Calculated properties

rutile GeO2 (P42/mnm), Ir on Ge's site, charge +1, spin 1, about D2h symmetry, nucleus: Ir with 6 O at 1.92 to 1.93 Å, part of the defect and with the most spin / HSE06 hybrid DFT (remark: transition-metal guests' couplings missed their lab check; much of the isotropic part may be the PAW potential's error; the PAW potential made test molecules' isotropic parts too large; the orbital term is left out, and may be large; the isotropic part lacks core polarization; in a test radical the isotropic part was over 25% off the all-electron value) / principal ¹⁹³Ir hyperfine value (smallest in size) -59.3 MHz / principal ¹⁹³Ir hyperfine value (middle in size) -90.7 MHz / principal ¹⁹³Ir hyperfine value (largest in size) -91.3 MHz